| Compound | Case | Functional | Remark | Result |
|---|---|---|---|---|
| N₂O adsorbate on Si–CH₃-functionalized α-cristobalite SiO₂(101) (Si–CH₃: 4.9 nm⁻²) | molecular adsorption, coverage 0.61 nm⁻² | HSE06-D3//r²SCAN+rVV10 | not checked against measurements; at best metastable, as a reacted form is lower in r2SCAN+rVV10 | adsorption energy (negative if bound) -0.21 eV |
| acetylacetone (enol) adsorbed on fluorinated α-Al2O3(0001), with 15.3 bridging F per nm² | coverage 0.73 per nm², intact | ωB97M-V//r²SCAN+rVV10 | not checked against measurements | adsorption energy (negative if bound) -0.51 eV |
| CH2F2 adsorbed on bare Si(100), with buckled dimers (p(2×2)) | coverage 0.85 per nm², intact | HSE06-D3//r²SCAN+rVV10 | the same calculation in r2SCAN+rVV10 missed its lab check | adsorption energy (negative if bound) -0.27 eV |
| trifluoroacetylacetone (enol) adsorbed on Ru(0001), with a full layer of H in fcc hollows | molecular adsorption, coverage 0.99 nm⁻² | vdW-DF2 | not checked against measurements | adsorption energy (negative if bound) -0.55 eV |
| SiF₂ adsorbed on RhSi(011) (MnP type, b < a < c setting) with Si termination | - | RPBE//rev-vdW-DF2 | the same calculation in rev-vdW-DF2 missed its lab check | adsorption energy (negative if bound) -1.94 eV; formation energy (against HF(g), SiH4(g) and H2(g)) -2.82 eV |
| adsorbed OH on a fluorinated monoclinic HfO₂ (1̄11) surface carrying 18.3 F atoms per nm² | molecular adsorption, coverage 0.76 nm⁻² | ωB97M-V//r²SCAN+rVV10 | not checked against measurements; the surface is metastable, as it has a lower form; a bond of the surface opens | adsorption energy (negative if bound) -0.61 eV |
| β-phase Si₃N₄(0001) with 6.0 OH and 6.0 NH per square nanometre and H₂O adsorbed on it | molecular adsorption, coverage 0.67 nm⁻² | RPBE-D3//r²SCAN+rVV10 | not checked against measurements; the surface is metastable, as it has a lower form | adsorption energy (negative if bound) -0.48 eV |
| MoOF adsorbed on N-precovered Mo(110) with 7.1 N atoms per nm² | cell cross-section 1.12 nm^2 | rev-vdW-DF2 | this method missed its lab check on clean surfaces; the layer rearranges into a higher form than its reference, and a lower one may exist | adsorption energy (negative if bound) -5.10 eV; change in adsorption energy from the clean surface (positive if weaker) 0.50 eV |
| N2O adsorbed on TiN(111), with a full layer of O in the places of the next N | coverage 1.08 per nm², intact | rev-vdW-DF2 | not checked against measurements; an idealized termination; at best metastable, as a reacted form is lower in r2SCAN+rVV10 | adsorption energy (negative if bound) -0.16 eV |
| benzotriazole adsorbed on hydroxylated anatase TiO2(001), with 4.7 terminal OH per nm² | coverage 0.78 per nm², intact | RPBE-D3//r²SCAN+rVV10 | not checked against measurements; the real surface's reconstruction is left out | adsorption energy (negative if bound) -0.95 eV |
| TiI₄ adsorbed on hydroxylated monoclinic ZrO₂(1̄11) with 4.5 × 10¹⁴ bridging OH per cm² | molecular adsorption, coverage 0.75 nm⁻² | RPBE-D3//r²SCAN+rVV10 | not checked against measurements; a bond of the surface opens | adsorption energy (negative if bound) -2.09 eV |
| SiMe3(NMe2) adsorbed on bare AlN(10-10) | coverage 1.08 per nm², intact | ωB97M-V//r²SCAN+rVV10 | not checked against measurements; at best metastable, as a reacted form is lower in r2SCAN+rVV10 | adsorption energy (negative if bound) -2.06 eV |